{"compound": "Ba2HfPbO6", "space_group": "P4/mmm", "system": "+1% biaxial strain in the (001) plane", "method": "PET-MAD-S 1.6+D3(BJ) (machine-learned potential)", "strain energy Es [meV atom⁻¹]": 2.974, "avg. in-plane stress (+ = tension) [GPa]": 3.086}
{"compound": "PdNiSi₂", "space_group": "Pmc2₁", "system": "uniaxial [001] strain of +2%", "method": "PBEsol", "remark": "doubtful", "strain energy Es [meV atom⁻¹]": 3.358}
{"compound": "ordered PbS₀.₅Se₀.₅", "space_group": "R3̄m", "system": "(0001)-plane biaxial strain: +3%", "method": "PBE", "strain energy Es [meV atom⁻¹]": 11.19, "avg. in-plane stress (+ = tension) [GPa]": 2.086}
{"compound": "Al2NP", "space_group": "P3m1", "system": "+2% biaxial strain in the (0001) plane", "method": "r2SCAN", "strain energy Es [meV atom⁻¹]": 8.868, "avg. in-plane stress (+ = tension) [GPa]": 4.717}